DFT results

[DFT (PBEsol)] CdCrSi (space group C2), same cell size and shape as PbCrSi (remark: doubtful): density of states within about 0.2 eV of the Fermi level = 0.615 states/eV per atom, spin polarisation near the Fermi level = -20.01 %, largest spin moment on one atom = 1.498 μB
[DFT (PBEsol)] MnCoS2 (space group R-3m), -2% axial strain in the [0001] direction: density of states within about 0.2 eV of the Fermi level = 0.720 states/eV per atom, mean Fermi velocity = 3.254 10⁵ m/s, spin polarisation near the Fermi level = -42.87 %, largest spin moment on one atom = 3.733 μB, energy relative to the unstrained cell = 1.866 meV/atom, uniaxial stress, positive in tension = -2.077 GPa
[r2SCAN meta-GGA] CuBiO2 (space group P4mm): density of states within about 0.2 eV of the Fermi level = 0.184 states/eV per atom, mean Fermi velocity = 5.098 10⁵ m/s
[DFT-LDA] ordered Hf0.5Zr0.5N (space group P-6m2): density of states within about 0.2 eV of the Fermi level = 0.256 states/eV per atom
[DFT-LDA] Nb4TiN5 (space group I4/mmm): density of states within about 0.2 eV of the Fermi level = 0.465 states/eV per atom
[DFT (PBE)] CaNi2Ge2 (space group I4/mmm): density of states within about 0.2 eV of the Fermi level = 0.614 states/eV per atom
[DFT (PBE)] NbW3CrN5 (space group P3m1), -1.5% biaxial strain in the (0001) plane: density of states within about 0.2 eV of the Fermi level = 0.571 states/eV per atom, spin polarisation near the Fermi level = 20.82 %, energy relative to the unstrained cell = 10.05 meV/atom, mean in-plane stress, positive in tension = -10.62 GPa
[DFT-LDA] TiMoCoAl5 (space group P4/mmm), +1.5% axial strain in the [100] direction: density of states within about 0.2 eV of the Fermi level = 0.719 states/eV per atom, energy relative to the unstrained cell = 0.559 meV/atom, uniaxial stress, positive in tension = 0.954 GPa